First-principles data

We ran transition-state theory with Eckart tunneling on ωB97M-V//ωB97X-D3(BJ) on the gas-phase abstraction Ti(N(CH3)2)3Cp + H → Ti(CH3NCH2)(N(CH3)2)2Cp + H2 (remark: not checked against measurements) and found that its log₁₀[k$_{∞}$(100 °C)/(cm³ molec⁻¹ s⁻¹)] is -12.6, its log₁₀[k$_{∞}$(200 °C)/(cm³ molec⁻¹ s⁻¹)] is -12.2, its log₁₀[k$_{∞}$(300 °C)/(cm³ molec⁻¹ s⁻¹)] is -12.0 and its log₁₀[k$_{∞}$(400 °C)/(cm³ molec⁻¹ s⁻¹)] is -11.8.